{"compound": "hcp Ru asymmetric 22° GB (10 9̄ 1̄ 7)/(5 1̄1 6 7) with interstitial O", "system": "MLFF-screened site, rank 1 out of 136 counting from the most stable, areal solute concentration 0.84 atoms/nm²", "method": "RPBE", "remark": "not checked against measurements", "binding energy relative to the solute's most stable bulk Ru site, negative when bound [eV]": -2.25}